Computed values

Cu4Nb2TaTi (P4mm), at 4 GPa by LDA (VWN) => computed energy gap 0.00 eV
Zn5HgSe2Te4 (P3m1) by PBE+D4 => formation energy per atom -0.39 eV atom⁻¹
CuPt-ordered AsIn2P (R3m) by PBEsol+D3(BJ) => mean atomic volume 25.9 Å3/atom
inverse perovskite Ba3OPb (Pm-3m) by DFT-PBEsol (remark: doubtful) => polycrystalline longitudinal elastic wave velocity v_l 3.338 km/s, polycrystalline shear wave velocity 1.960 km/s, Θ_D (elastic) 204.5 K